We ran PBEsol on the band of the bend of OH bonded to Si (the higher in wavenumber of 2 such; one mode per cell) at the reacting site before the step Hf-O-H* + SiMe3(NMe2) → Hf-O-SiMe3* + HNMe2 (earlier: HfCl4 binds at O-H and loses Cl as HCl, then H2O replaces the grafted group's Cl with OH, releasing HCl (three times)) on low-cristobalite SiO₂(101) (single-silanol coverage: 4.9 nm⁻²) (1.6 nm² per periodic cell) (remark: not checked against measurements; rough, from few k-points) and found that its in-plane IR intensity per cell (x + y) is 47 km/mol.